Simulation summary

[DFT (PBEsol)] Ge2Sn (space group I-4m2): theoretical electronic band gap = 0.00 eV